Computed values

Calculations on Sc5AlSb6 (R3) with MACE-MPA-0 (machine-learned potential) yield an arithmetic mean of the Voigt and Reuss shear moduli of 12.50 GPa, a Young's modulus (Voigt–Reuss–Hill average) of 34.65 GPa, a second-order elastic constant C11 of 68.10 GPa, a second-order elastic constant C12 of 53.38 GPa, a second-order elastic constant C13 of 30.89 GPa and a second-order elastic constant C33 of 89.66 GPa.